DFT results

amorphous InGaZnO_x (In/Ga/Zn molar ratio 5/1/6), metal with a share of the trapped electrons at an O vacancy (charge 0) | LAK on r2SCAN geometries (remark: such values missed their lab check; a learned potential made the glass; some sites may ionize in a larger cell; some sites include a lasting rearrangement of the glass) | zinc-67 quadrupolar coupling magnitude C_Q averaged across 9 sites where the atom is zinc 15.6 MHz | ⁶⁷Zn C_Q magnitude (min of 9 Zn sites) 6.6 MHz | upper end of the range of ⁶⁷Zn C_Q magnitudes across 9 sites occupied by zinc 20.5 MHz | 1σ variation over 9 Zn sites in the unsigned ⁶⁷Zn NMR quadrupolar coupling C_Q 5.3 MHz | ⁷¹Ga QCC magnitude (C_Q), avg. of 7 sites where the metal is Ga 14.8 MHz | min abs(C_Q) of ⁷¹Ga for 7 sites with Ga as that atom 9.6 MHz
amorphous In-Ga-Zn oxide (In:Ga:Zn = 1:4:1), metal with a share of the trapped electrons at an O vacancy (charge 0) | LAK on r2SCAN geometries (remark: such values missed their lab check; a learned potential made the glass; some sites include a lasting rearrangement of the glass) | zinc-67 quadrupolar coupling magnitude C_Q averaged across 4 sites where the atom is zinc 26.9 MHz | ⁶⁷Zn C_Q magnitude (min of 4 Zn sites) 14.6 MHz | upper end of the range of ⁶⁷Zn C_Q magnitudes across 4 sites occupied by zinc 44.1 MHz | 1σ variation over 4 Zn sites in the unsigned ⁶⁷Zn NMR quadrupolar coupling C_Q 14.5 MHz | ⁷¹Ga QCC magnitude (C_Q), avg. of 44 sites where the metal is Ga 21.9 MHz | min abs(C_Q) of ⁷¹Ga for 44 sites with Ga as that atom 6.9 MHz
amorphous indium-zinc oxide (1:3 In:Zn), nearest metal to an H on metal at an O vacancy holding one H (charge +1) | LAK on r2SCAN geometries (remark: such values missed their lab check; a learned potential made the glass; some sites aren't minima in HSE06; some sites include a lasting rearrangement of the glass) | zinc-67 quadrupolar coupling magnitude C_Q averaged across 20 sites where the atom is zinc 17.9 MHz | ⁶⁷Zn C_Q magnitude (min of 20 Zn sites) 9.5 MHz | upper end of the range of ⁶⁷Zn C_Q magnitudes across 20 sites occupied by zinc 39.3 MHz | 1σ variation over 20 Zn sites in the unsigned ⁶⁷Zn NMR quadrupolar coupling C_Q 6.6 MHz
amorphous gallium-zinc oxide (1:5 Ga:Zn), metal with a share of the trapped electrons at an O vacancy (charge 0) | HSE06 on r2SCAN geometries (remark: such values missed their lab check; a learned potential made the glass; some sites include a lasting rearrangement of the glass) | zinc-67 quadrupolar coupling magnitude C_Q averaged across 34 sites where the atom is zinc 24.0 MHz | ⁶⁷Zn C_Q magnitude (min of 34 Zn sites) 10.7 MHz | upper end of the range of ⁶⁷Zn C_Q magnitudes across 34 sites occupied by zinc 60.8 MHz | 1σ variation over 34 Zn sites in the unsigned ⁶⁷Zn NMR quadrupolar coupling C_Q 12.0 MHz | average absolute quadrupolar coupling constant C_Q of Zn-67, 6 sites bonded to 2 O 41.9 MHz | average absolute quadrupolar coupling constant C_Q of Zn-67, 28 sites bonded to 3 O 20.2 MHz
amorphous InGaZnO_x (In/Ga/Zn molar ratio 3/1/2), nearest metal to an H on metal at an O vacancy holding one H (charge +1) | DFT (r2SCAN) (remark: such values missed their lab check; a learned potential made the glass; some sites include a lasting rearrangement of the glass) | zinc-67 quadrupolar coupling magnitude C_Q averaged across 9 sites where the atom is zinc 18.5 MHz | ⁶⁷Zn C_Q magnitude (min of 9 Zn sites) 7.1 MHz | upper end of the range of ⁶⁷Zn C_Q magnitudes across 9 sites occupied by zinc 34.3 MHz | 1σ variation over 9 Zn sites in the unsigned ⁶⁷Zn NMR quadrupolar coupling C_Q 7.9 MHz